DFT results

## Ta3 Te2 [I4/mmm, No. 139]
r2SCAN+D4 results
ρ$_{calc}$: 11.72 g/cm³
decomposition energy ΔE$_d$ (compound minus competing phases): 25 meV per atom
total density of states (TDOS) at E$_F$: 0.46 per eV per atom

## Sn5 Te6 [C2/m, No. 12]
DFT (r2SCAN) results
ρ$_{calc}$: 6.22 g/cm³
decomposition energy ΔE$_d$ (compound minus competing phases): 11 meV per atom
cohesive energy: 2.95 eV/atom
total density of states (TDOS) at E$_F$: 0.45 per eV per atom

## Ba4SiP4 [P-43n]
r2SCAN+rVV10 results
ρ$_{calc}$: 4.22 g/cm³
decomposition energy ΔE$_d$ (compound minus competing phases): -32 meV per atom
cohesive energy: 4.31 eV/atom

## Nd2 Pr3 Te6 [C2/m, No. 12]
rev-vdW-DF2 results
ρ$_{calc}$: 6.56 g/cm³
decomposition energy ΔE$_d$ (compound minus competing phases): 0 meV per atom
total density of states (TDOS) at E$_F$: 0.46 per eV per atom

## Ba3WO6 [Fm-3m]
DFT (r2SCAN) results
ρ$_{calc}$: 6.62 g/cm³
decomposition energy ΔE$_d$ (compound minus competing phases): 106 meV per atom
cohesive energy: 5.95 eV/atom

## wolframite-type MnMoO4 [P2/c]
r2SCAN+U+rVV10 results
ρ$_{calc}$: 5.26 g/cm³
decomposition energy ΔE$_d$ (compound minus competing phases): -83 meV per atom
measured: MnMoO4 (α, C2/m): density = 4.05 g/cm³ (297 K, pycnometry)

## Al2 Ge1 N4 Zn1 [Pmn2$_1$, No. 31]
DFT (r2SCAN) results
ρ$_{calc}$: 4.73 g/cm³
decomposition energy ΔE$_d$ (compound minus competing phases): -3 meV per atom
cohesive energy: 4.94 eV/atom

## Bi2 Sr1 Zn1 [I4/mmm, No. 139]
DFT (PBEsol) results
ρ$_{calc}$: 8.35 g/cm³
decomposition energy ΔE$_d$ (compound minus competing phases): 38 meV per atom
total density of states (TDOS) at E$_F$: 0.26 per eV per atom

## Cr1 S6 Ta3 [P6$_3$22, No. 182]
r2SCAN+rVV10 results
ρ$_{calc}$: 7.56 g/cm³
decomposition energy ΔE$_d$ (compound minus competing phases): -29 meV per atom
cohesive energy: 6.01 eV/atom
total density of states (TDOS) at E$_F$: 0.15 per eV per atom

## Co2 Pd1 [Pnma, No. 62]
DFT (r2SCAN) results
ρ$_{calc}$: 10.02 g/cm³
decomposition energy ΔE$_d$ (compound minus competing phases): 61 meV per atom
cohesive energy: 4.47 eV/atom
total density of states (TDOS) at E$_F$: 0.64 per eV per atom

## Au1 F5 Mg1 [P$\bar{1}$, No. 2]
DFT (r2SCAN) results
ρ$_{calc}$: 5.50 g/cm³
decomposition energy ΔE$_d$ (compound minus competing phases): 17 meV per atom
cohesive energy: 3.67 eV/atom

## Hg2 La1 [P6/mmm, No. 191]
vdW-DF-cx results
ρ$_{calc}$: 11.86 g/cm³
decomposition energy ΔE$_d$ (compound minus competing phases): -31 meV per atom
total density of states (TDOS) at E$_F$: 0.71 per eV per atom

## Al3 Ga1 N4 [Pmn2$_1$, No. 31]
DFT (r2SCAN) results
ρ$_{calc}$: 4.03 g/cm³
decomposition energy ΔE$_d$ (compound minus competing phases): 2 meV per atom
cohesive energy: 5.48 eV/atom

## Mg2 Nb2 Ni1 O8 [C2/c, No. 15]
r2SCAN+U results
ρ$_{calc}$: 4.92 g/cm³
decomposition energy ΔE$_d$ (compound minus competing phases): 26 meV per atom

## wurtzite-stannite Cu$_2$CdGeS$_4$ [Pmn2$_1$, No. 31]
DFT (r2SCAN) results
ρ$_{calc}$: 4.62 g/cm³
decomposition energy ΔE$_d$ (compound minus competing phases): -3 meV per atom
cohesive energy: 3.58 eV/atom
measured: density = 4.6067 g/cm³ (orthorhombic, from X-ray cell)

## PtGeS [Pca21]
r2SCAN+rVV10 results
ρ$_{calc}$: 9.79 g/cm³
decomposition energy ΔE$_d$ (compound minus competing phases): -232 meV per atom
cohesive energy: 5.11 eV/atom

## high-pressure clinoenstatite (MgSiO3) [C2/c]
DFT (r2SCAN) results
ρ$_{calc}$: 3.30 g/cm³
decomposition energy ΔE$_d$ (compound minus competing phases): 9 meV per atom
cohesive energy: 6.04 eV/atom
measured: MgSiO3 (enstatite, Pbca): density = 3190 kg/m³

## O16 Sn7 Ti1 [Immm, No. 71]
DFT (r2SCAN) results
ρ$_{calc}$: 6.61 g/cm³
decomposition energy ΔE$_d$ (compound minus competing phases): 15 meV per atom
cohesive energy: 5.08 eV/atom

## C1 Hf6 [P$\bar{3}$m1, No. 164]
DFT (r2SCAN) results
ρ$_{calc}$: 12.97 g/cm³
decomposition energy ΔE$_d$ (compound minus competing phases): 23 meV per atom
total density of states (TDOS) at E$_F$: 0.57 per eV per atom

## Ga3 Ru4 W1 [Im$\bar{3}$m, No. 229]
rev-vdW-DF2 results
ρ$_{calc}$: 11.84 g/cm³
decomposition energy ΔE$_d$ (compound minus competing phases): 34 meV per atom
total density of states (TDOS) at E$_F$: 0.54 per eV per atom

## Ge2 Mg1 S14 Sm6 [P3, No. 143]
DFT (r2SCAN) results
ρ$_{calc}$: 4.98 g/cm³
decomposition energy ΔE$_d$ (compound minus competing phases): -23 meV per atom
measured: Ge2 Mg1 S14 Sm6 (hexagonal, P63): density = 5.087 g/cm³ (calculated from lattice parameters)

## Cu3ScSe3 [R-3]
DFT (r2SCAN) results
ρ$_{calc}$: 6.07 g/cm³
decomposition energy ΔE$_d$ (compound minus competing phases): 24 meV per atom
cohesive energy: 4.11 eV/atom
measured: Cu3ScSe3 (trigonal, P-3): density = 6.5 g/cm³ (X-ray)

## Co1 Nb1 V1 [Cmcm, No. 63]
DFT (r2SCAN) results
ρ$_{calc}$: 8.16 g/cm³
decomposition energy ΔE$_d$ (compound minus competing phases): 19 meV per atom
cohesive energy: 5.39 eV/atom
total density of states (TDOS) at E$_F$: 1.10 per eV per atom

## B2 NiGa [Pm-3m]
revTPSS results
ρ$_{calc}$: 9.03 g/cm³
total density of states (TDOS) at E$_F$: 0.41 per eV per atom

## ullmannite-type BiIrS
DFT (r2SCAN) results
ρ$_{calc}$: 12.16 g/cm³
decomposition energy ΔE$_d$ (compound minus competing phases): -31 meV per atom
cohesive energy: 4.46 eV/atom
measured: density = 12.41 g/cm³ (pyrite type, 298 K, ordered, X-ray density)

## LiMgAlH6 [P321]
DFT (r2SCAN) results
ρ$_{calc}$: 1.35 g/cm³
decomposition energy ΔE$_d$ (compound minus competing phases): -12 meV per atom
cohesive energy: 2.57 eV/atom

## Ni5 Rh4 [I4/mmm, No. 139]
DFT (PBEsol) results
ρ$_{calc}$: 10.91 g/cm³
decomposition energy ΔE$_d$ (compound minus competing phases): 49 meV per atom
total density of states (TDOS) at E$_F$: 1.65 per eV per atom

## La1 S1 Se1 [P2$_1$/c, No. 14]
r2SCAN+rVV10 results
ρ$_{calc}$: 5.70 g/cm³
cohesive energy: 5.47 eV/atom
total density of states (TDOS) at E$_F$: 0.024 per eV per atom

## Y2TeSe2 [Immm]
r2SCAN+rVV10 results
ρ$_{calc}$: 4.86 g/cm³
decomposition energy ΔE$_d$ (compound minus competing phases): 14 meV per atom
cohesive energy: 5.33 eV/atom

## ScAl3N4 [Cm]
DFT (r2SCAN) results
ρ$_{calc}$: 3.33 g/cm³
decomposition energy ΔE$_d$ (compound minus competing phases): 157 meV per atom
cohesive energy: 5.86 eV/atom

## Te2O3F2 [P-1]
r2SCAN+D4 results
ρ$_{calc}$: 5.61 g/cm³
decomposition energy ΔE$_d$ (compound minus competing phases): -18 meV per atom

## VRh2 [Cmcm]
DFT (r2SCAN) results
ρ$_{calc}$: 10.47 g/cm³
decomposition energy ΔE$_d$ (compound minus competing phases): 72 meV per atom
cohesive energy: 5.54 eV/atom
total density of states (TDOS) at E$_F$: 0.66 per eV per atom